DFT results

When wurtzite AlN with Hf on 4.17% of the cation sites and C on 4.17% of the anion sites (stress-free, one quasi-random Al46Hf2C2N46 cell) is calculated with r²SCAN (remark: the same calculation in r2SCAN+rVV10 missed its lab check), the electromechanical coupling kt² is 9.6 %. When Ca and Ti co-doped wurtzite AlN (8.33% and 8.33% of cation sites, respectively) ((0001) film at -3% biaxial strain, one quasi-random Al40Ca4Ti4N48 cell) is calculated with DFT-LDA (remark: the same calculation in r2SCAN+rVV10 missed its lab check), the electromechanical coupling kt² is 3.7 %. We ran DFT-LDA on Sr and Zr co-doped wurtzite AlN (8.33% and 8.33% of cation sites, respectively) (stress-free, one quasi-random Al40Sr4Zr4N48 cell) (remark: the same calculation in r2SCAN+rVV10 missed its lab check) and found that its electromechanical coupling kt² is 8.3 %. We ran DFT-LDA on wurtzite Al₀.₆₇Sc₀.₃₃N with Be on 4.17% of the cation sites and O on 4.17% of the anion sites (stress-free, one quasi-random Al30Sc16Be2N46O2 cell) (remark: the same calculation in r2SCAN+rVV10 missed its lab check) and found that its electromechanical coupling kt² is 29.2 %. We ran GGA-PBEsol on wurtzite GaN with Mg on 25% of the cation sites and Si on 25% of the cation sites (stress-free, one quasi-random Ga24Mg12Si12N48 cell) (remark: not checked against measurements) and found that its electromechanical coupling kt² is 3.6 %. We ran DFT-LDA on w-Ga₀.₇₅Sc₀.₂₅N:La with La at 16.7% of cation sites (stress-free, one quasi-random Ga28Sc12La8N48 cell) (remark: not checked against measurements) and found that its electromechanical coupling kt² is 9.5 %. When wurtzite ZnO with Mg on 4.17% of the cation sites (stress-free, one quasi-random Zn46Mg2O48 cell) is calculated with r2SCAN+rVV10 (remark: not checked against measurements), the electromechanical coupling kt² is 9.0 %. We ran GGA-PBEsol on wurtzite AlN with B on 16.7% of the cation sites and Y on 16.7% of the cation sites (stress-free, one quasi-random Al32B8Y8N48 cell) (remark: the same calculation in r2SCAN+rVV10 missed its lab check) and found that its electromechanical coupling kt² is 10.4 %. We ran DFT-LDA on Li and Nb co-doped wurtzite GaN (8.33% and 8.33% of cation sites, respectively) (stress-free, one quasi-random Ga40Li4Nb4N48 cell) (remark: not checked against measurements) and found that its electromechanical coupling kt² is 2.0 %. When Zn and Zr co-doped wurtzite AlN (25% and 25% of cation sites, respectively) (stress-free, one quasi-random Al24Zn12Zr12N48 cell) is calculated with r²SCAN (remark: the same calculation in r2SCAN+rVV10 missed its lab check), the electromechanical coupling kt² is 17.4 %. We ran r2SCAN+rVV10 on Ca and Si co-doped wurtzite AlN (8.33% and 8.33% of cation sites, respectively) ((0001) film at +3% biaxial strain, one quasi-random Al40Ca4Si4N48 cell) (remark: this method missed its lab check) and found that its electromechanical coupling kt² is 15.5 %. We ran DFT-LDA on w-GaN:Sc with Sc at 41.7% of cation sites (stress-free, one quasi-random Ga28Sc20N48 cell) (remark: not checked against measurements) and found that its electromechanical coupling kt² is 15.2 %. When Li and Al co-doped wurtzite ZnO (4.17% and 4.17% of cation sites, respectively) (stress-free, one quasi-random Zn44Li2Al2O48 cell) is calculated with r2SCAN+rVV10 (remark: not checked against measurements), the electromechanical coupling kt² is 8.8 %. When w-GaN:In with In at 16.7% of cation sites ((0001) film at -1% biaxial strain, one quasi-random Ga40In8N48 cell) is calculated with r2SCAN+rVV10 (remark: not checked against measurements), the electromechanical coupling kt² is 1.6 %. We ran DFT-LDA on w-AlN:Sc with Sc at 8.33% of cation sites ((0001) film at -1% biaxial strain, one quasi-random Al44Sc4N48 cell) (remark: the same calculation in r2SCAN+rVV10 missed its lab check) and found that its electromechanical coupling kt² is 8.2 %. When wurtzite GaN with Zn on 4.17% of the cation sites and O on 4.17% of the anion sites (stress-free, one quasi-random Ga46Zn2N46O2 cell) is calculated with HSE (remark: not checked against measurements), the electromechanical coupling kt² is 1.7 %. We ran GGA-PBEsol on wurtzite GaN with Er on 50% of the cation sites (stress-free, one quasi-random Ga24Er24N48 cell) (remark: not checked against measurements) and found that its electromechanical coupling kt² is 20.4 %. When wurtzite GaN ((0001) film at +2% biaxial strain) is calculated with r2SCAN+rVV10 (remark: not checked against measurements), the electromechanical coupling kt² is 2.9 %. When w-Al₀.₆₇Sc₀.₃₃N:B with B at 8.33% of cation sites ((0001) film at +3% biaxial strain, one quasi-random Al28Sc16B4N48 cell) is calculated with r2SCAN+rVV10 (remark: this method missed its lab check; functionals disagree widely), the electromechanical coupling kt² is 33.2 %. We ran r²SCAN on wurtzite ZnO with Li on 8.33% of the cation sites and In on 8.33% of the cation sites (stress-free, one quasi-random Zn40Li4In4O48 cell) (remark: not checked against measurements) and found that its electromechanical coupling kt² is 8.9 %. When Mg and Hf co-doped wurtzite GaN (4.17% and 4.17% of cation sites, respectively) (stress-free, one quasi-random Ga44Mg2Hf2N48 cell) is calculated with r²SCAN (remark: not checked against measurements), the electromechanical coupling kt² is 2.1 %. When wurtzite AlN with Si on 6.25% of the cation sites and compensating vacancies on 2.08% of the cation sites ((0001) film at -1% biaxial strain, one quasi-random Al44Si3N48 cell) is calculated with DFT-LDA (remark: the same calculation in r2SCAN+rVV10 missed its lab check), the electromechanical coupling kt² is 6.2 %. When w-Ga₀.₇₅Sc₀.₂₅N:Al with Al at 25% of cation sites (stress-free, one quasi-random Ga24Sc12Al12N48 cell) is calculated with DFT-LDA (remark: not checked against measurements), the electromechanical coupling kt² is 10.6 %. We ran r²SCAN on w-BeO:Zn with Zn at 8.33% of cation sites (stress-free, one quasi-random Be44Zn4O48 cell) (remark: not checked against measurements) and found that its electromechanical coupling kt² is 0.4 %.